Computed values

- GeSi2N4 (P21/m, No. 11), under biaxial strain of -2% in the (001) plane: HSE06@PBE calculated min. direct gap 5.224 eV
- Na2Bi2S3Se (Imm2, No. 44), +1.6% uniaxial strain parallel to [001]: LDA (remark: doubtful: the k-points may have missed a band edge, or a crossing of bands) calculated min. direct gap 0.621 eV
- HfZrGe2O8 (I-4): PBE0@PBE calculated min. direct gap 6.686 eV
- In2CdF4 (I4/mmm, No. 139), keeping the In2FeF4 lattice: HSE06 calculated min. direct gap 3.156 eV
- Hf2S3O (P21, No. 4), under biaxial strain of +1.2% in the (001) plane: HSE06@PBE calculated min. direct gap 2.606 eV
- HfSnGe2O8 (I-4, No. 82), under uniaxial strain of +1.6% in the [001] direction, other dimensions fixed: mBJ calculated min. direct gap 3.884 eV
- Cu2InScO4 (P-31m), +3% uniaxial strain along [0001], other dimensions held: GGA-PBE calculated min. direct gap 1.026 eV
- LaSb5O12 (R-3m, No. 166): optB88-vdW calculated min. direct gap 3.331 eV